Calculated properties

Task: estimate the PBEsol on HSE06 geometries result for an As atom occupying a N lattice site next to a Cd atom occupying a Ga lattice site in wurtzite gallium(III) nitride (charge 0, spin 1/2, about Cs symmetry, nucleus: Ga with 3 N at 1.92 to 1.94 Å and 1 As at 2.28 Å, 2.28 Å from the atom with the most spin) (remark: the isotropic part lacks core polarization).
Answer: A_iso(⁶⁹Ga) -31.2 MHz and Ga-69 dipolar hyperfine constant A_dip (A∥ = A_iso + 2A_dip) 2.00 MHz

Q: What does DD-r2SCAN give for a Tc atom occupying a Ge lattice site in tetragonal germanium oxide (lowest formation energy configuration for each q) (remark: the supercell may bias an open shell's anisotropy; not checked against measurements)?
A: The strain derivative of the defect formation energy, dE_f/dε, for biaxial tension in the (001) plane, q = +2, EF at the VBM is -75 meV/% and the rate of change of formation energy with axial tensile strain, stress applied along [100] only, charge +2, electron chemical potential at the valence band maximum is -20 meV/%.

Task: estimate the r2SCAN+rVV10//rev-vdW-DF2 result for Pt(acac)2(ad) → Pt(CH3C(O)CHC(CH2)O)(acac)(ad) + H(ad) on the (111) face of platinum (acac: acetylacetonate) (remark: this method puts whole depositions too far uphill).
Answer: reaction energy with each species adsorbed separately -0.57 eV

Q: What does RPBE on rescaled rev-vdW-DF2 geometries give for subsurface interstitial F under the Si-terminated TaSi2(10-12) surface (the most weakly bound atom of an adsorbed layer of 9.8 F atoms/nm² (10 per cell), with the others left on the surface, most stable site 2.15 to 4.3 Å deep) (remark: the same calculation in rev-vdW-DF2 missed its lab check on pure metals; the layer reconstructs the surface, and other reconstructions may be lower; metastable, as a structure with a displaced host atom lies lower; reference state: metastable, as a structure with a displaced host atom lies lower)?
A: The E_rel with respect to F_ads is 3.40 eV.